Within DFT-r2SCAN, TiCu3Si3 in Cmcm is found to have a density of 6.02 g/cm³, an energy above competing phases of 25 meV/atom, a cohesive energy of 4.59 eV/atom and a states at Fermi level of 0.25 per eV per atom.

Sr8Ti5Tc3O24 in Pmmm was studied in r2SCAN+U, where its density equals 5.53 g/cm³ and its energy above competing phases equals 5 meV/atom.

Within DFT-r2SCAN, ScMoO2 in P-1 is found to have a density of 5.88 g/cm³, an energy above competing phases of 124 meV/atom, a cohesive energy of 6.52 eV/atom and a states at Fermi level of 0.14 per eV per atom.

Within DFT-r2SCAN, Co3Ni4H3 in R-3m is found to have a density of 8.54 g/cm³, an energy above competing phases of 88 meV/atom, a cohesive energy of 3.91 eV/atom and a states at Fermi level of 0.63 per eV per atom.

AlMo3N5 in C2/m was studied in DFT-r2SCAN, where its density equals 7.05 g/cm³, its energy above competing phases equals 54 meV/atom, its cohesive energy equals 5.68 eV/atom and its states at Fermi level equals 0.13 per eV per atom.

TlNiInI6 in P312 was studied in r2SCAN+U, where its density equals 5.21 g/cm³ and its energy above competing phases equals 58 meV/atom.

indium(III) nitride in P4_2/mnm was studied in DFT-r2SCAN, where its density equals 6.56 g/cm³ and its cohesive energy equals 3.65 eV/atom. In the lab, InN (P63mc) shows a cohesive energy of 3.86 eV per atom (heats of formation). In the lab, InN (hexagonal, P63mc) shows a density of 6.88 g/cm³ (298 K).

Within r2SCAN+rVV10, SbAsSe4 in C2 is found to have a density of 5.28 g/cm³, an energy above competing phases of 12 meV/atom and a cohesive energy of 2.94 eV/atom.

YCuNiS4 in Fmmm was studied in r2SCAN+rVV10, where its density equals 4.35 g/cm³, its energy above competing phases equals 257 meV/atom, its cohesive energy equals 4.55 eV/atom and its states at Fermi level equals 0.50 per eV per atom.

ZnGeSb2 in Pna2_1 was studied in r2SCAN+rVV10, where its density equals 5.64 g/cm³, its energy above competing phases equals 28 meV/atom and its cohesive energy equals 2.83 eV/atom.

CuAuCdO in P4mm was studied in DFT-r2SCAN, where its density equals 11.62 g/cm³, its energy above competing phases equals 22 meV/atom, its cohesive energy equals 3.44 eV/atom and its states at Fermi level equals 0.14 per eV per atom.

ZrTaN3 in Pnma was studied in DFT-r2SCAN, where its density equals 9.83 g/cm³, its energy above competing phases equals 95 meV/atom, its cohesive energy equals 7.05 eV/atom and its states at Fermi level equals 0.08 per eV per atom.

MnCoPtSi in F-43m was studied in DFT-r2SCAN, where its density equals 10.75 g/cm³, its cohesive energy equals 5.09 eV/atom and its states at Fermi level equals 0.152 per eV per atom.

Lu2TiO5 in Pnma was studied in r2SCAN+U, where its density equals 8.07 g/cm³.

Within r2SCAN+rVV10, Rb2CaMn4P4 in I4/mmm is found to have a density of 3.96 g/cm³, an energy above competing phases of 53 meV/atom and a cohesive energy of 3.66 eV/atom.

Within DFT-r2SCAN, Hf4Zr3N in P6_3/m is found to have a density of 10.32 g/cm³, an energy above competing phases of 31 meV/atom, a cohesive energy of 6.42 eV/atom and a states at Fermi level of 0.52 per eV per atom.